formula  case  theory  remark  core-electron binding energy shift ΔCEBE of O 1s from the O mean in the defect-free film [eV]
amorphous Ga-Zn oxide (Ga:Zn = 5:1)  O atom (neighbours Ga at 1.89 Å (which has 4 O), Ga at 1.90 Å (4 O), Ga at 2.02 Å (5 O), Ga at 2.05 Å (5 O); 3.69 Å from the defect) at an O vacancy (charge +2; the missing O was bonded to 3 Ga; nearest metals Ga at 1.8 Å, Ga at 1.9 Å, Ga at 2.6 Å, Ga at 3.2 Å and Ga at 3.3 Å)  LAK ΔSCF on r²SCAN geometries  not checked against measurements; a learned potential made the glass; includes a lasting rearrangement of the glass; without the cell's charged background, about 0.2 eV higher per unit of positive charge  0.97